Calculated properties

HSE06 gives Y2SiS [R-3m] a calculated VBM–CBM gap of 0.00 eV.
r2SCAN predicts that MgCd₂Hg₂Te₅ [R3m] has a cell length a of 4.635 angstrom, a cell parameter along the c axis of 56.52 angstrom, a crystal density of 6.103 g/cm^3 and a mean nearest-neighbor separation of 2.829 angstrom.
PBEsol gives Hf₂Pd [I4/mcm] a bulk resistivity × MFP, c direction of 18.70 10⁻¹⁶ Ω m².
HSE06 gives Ag₂CdSiS₃Te [Cm] an average volume per atom of 24.5 Å3/atom.
r2SCAN+SOC predicts that Cs₄TlI₅ [I4] has an enthalpy of formation of -1.66 eV/atom.
PBEsol predicts that CrRh4 [I4/m] (+0.5% uniaxial strain along [100]) (remark: without LO-TO splitting) has a top zone-centre optical mode of 232 cm-1.
GFN1-xTB (tight binding) predicts that In₅ScN₆ [P31m] has a min. optical phonon freq. at Γ (imag. as negative) of 72.11 cm-1.
LDA+U predicts that Pt₂GeO₆ [C2/m] has a calculated direct band gap of 1.828 eV.